Calculated properties

Neutral Al<sub>Fe</sub> in AlPd<sub>6</sub>Fe (P4/mmm) (32 atoms per supercell, pure elements as reference) was studied in MACE-MPA-0 (machine-learned potential), where its defect formation energy equals -2.0 eV.
Within PET-OMAD-S (machine-learned potential), neutral Va<sub>Nb</sub> in Mo<sub>2</sub>V<sub>5</sub>Nb (I4/mmm) (32 atoms per supercell, pure elements as reference) is found to have a defect formation energy of 2.7 eV.
Neutral C<sub>i</sub> in Y<sub>8</sub>Ge<sub>5</sub>Te (I-4) (28 atoms per supercell, pure elements as reference) was studied in PBEsol, where its defect formation energy equals 1.1 eV.
Within AM05, neutral As<sub>Ga</sub> (site 1 of 6) in ordered GaAs<sub>0.625</sub>Sb<sub>0.375</sub> (Pmm2) (32 atoms per supercell, pure elements as reference) (remark: doubtful: it includes the strain energy of another functional's geometry) is found to have a defect formation energy of 1.8 eV.
Within HSE06, neutral Vac<sub>Si</sub> (next to 2 Ge and 2 Si) in ordered Ge<sub>0.625</sub>Si<sub>0.375</sub> (P-4m2) (32-atom simulation cell, Ge-rich chemical potentials) (remark: doubtful: it includes the strain energy of another functional's geometry) is found to have a defect formation energy of 3.5 eV.
Within r²SCAN+rVV10, neutral Ni<sub>Cu</sub> in Al<sub>2</sub>CuNi<sub>2</sub> (R3m) (35 atoms per supercell, pure elements as reference) is found to have a defect formation energy of -0.2 eV.
Neutral Vac<sub>Zn</sub> (next to 3 Sc and 6 Zn) in Zn<sub>2</sub>Sc (P-62m) (27-atom simulation cell, Sc-rich chemical potentials) was studied in PBEsol, where its defect formation energy equals 0.7 eV.
A neutral Ni-on-Al antisite in Ti2Ir2NiCuAl2 (P-4m2) (32-atom cell, from the pure elements) was studied in PET-OMat-S (machine-learned potential), where its defect formation energy equals 1.4 eV.
Neutral Vac<sub>Cl</sub> in CsClF<sub>2</sub> (Pnnm) (32 atoms per supercell, pure elements as reference) was studied in SOGGA (remark: doubtful: it includes the strain energy of another functional's geometry), where its defect formation energy equals 2.1 eV.
Within PET-OMat-S (machine-learned potential), neutral Cu<sub>i</sub> in CuAg<sub>7</sub> (I4/mmm) (32-atom simulation cell, Ag-rich chemical potentials) is found to have a defect formation energy of 1.2 eV.
A neutral Ge vacancy (site 1 of 7) in Sn2Ge7C3 (Cm) (48-atom cell, from the pure elements) was studied in HSE06 (remark: doubtful: it includes the strain energy of another functional's geometry), where its defect formation energy equals 2.3 eV.
A neutral Ni vacancy (site 2 of 2) in Ni4Zn3Ga (Pmma) (32-atom cell, from the pure elements) was studied in PBEsol, where its defect formation energy equals 0.9 eV.
A neutral Al vacancy in PtAlO4 (I41md) (24-atom cell, from the pure elements) was studied in r²SCAN+SOC (remark: doubtful: it includes the strain energy of another functional's geometry), where its defect formation energy equals 12.7 eV.
Within PET-OMat-S (machine-learned potential), neutral La<sub>i</sub> in LaN<sub>2</sub> (I4/mmm) (24-atom simulation cell, La-rich chemical potentials) is found to have a defect formation energy of 5.1 eV.
Neutral Vac<sub>S</sub> (site 5 of 8) in Pt<sub>2</sub>SnZrS<sub>8</sub> (P3m1) (36 atoms per supercell, pure elements as reference) was studied in HSE06 (remark: doubtful: it includes the strain energy of another functional's geometry), where its defect formation energy equals 2.0 eV.
Neutral Vac<sub>Sc</sub> in AlIrSc<sub>2</sub> (P4/mmm) (32 atoms per supercell, pure elements as reference) was studied in PET-MAD-S 1.6 (machine-learned potential), where its defect formation energy equals 2.6 eV.
A neutral S vacancy (site 2 of 5) in CdHg3ZnS5 (Cm) (30-atom cell, from the pure elements) was studied in PET-MAD-S 1.6 (machine-learned potential), where its defect formation energy equals 1.6 eV.
Within PET-MAD-S 1.6 (machine-learned potential), neutral Te<sub>Hg</sub> (site 2 of 5) in Hg<sub>5</sub>CdSTe<sub>5</sub> (Cm) (36 atoms per supercell, pure elements as reference) is found to have a defect formation energy of 1.6 eV.
Neutral Vac<sub>Te</sub> in Pd<sub>9</sub>TiTe<sub>2</sub> (P4/mmm) (24 atoms per supercell, pure elements as reference) was studied in r2SCAN, where its defect formation energy equals 1.6 eV.
Neutral Nb<sub>Mo</sub> (next to 6 As, 3 Mo and 2 Nb) in Mo<sub>3</sub>NbAs<sub>6</sub> (Cm) (30 atoms per supercell, pure elements as reference) was studied in MACE-MPA-0 (machine-learned potential), where its defect formation energy equals -0.4 eV.
A neutral Sr vacancy in Ba5Sr2Ca5 (C2/m) (36-atom cell, from the pure elements) was studied in PBEsol, where its defect formation energy equals 1.0 eV.
Neutral H<sub>i</sub> in TlNa<sub>2</sub>As (P2<sub>1</sub>/m) (32 atoms per supercell, pure elements as reference) was studied in MACE-MPA-0 (machine-learned potential), where its defect formation energy equals 0.1 eV.
Within PBEsol, neutral Zn<sub>Rh</sub> in ZnCoRhTa (I-4m2) (32 atoms per supercell, pure elements as reference) is found to have a defect formation energy of 1.8 eV.
Within WC, a neutral Ru-on-La antisite in La2RuPd (Fm-3m) (32-atom cell, from the pure elements) (remark: doubtful: it includes the strain energy of another functional's geometry) is found to have a defect formation energy of 2.9 eV.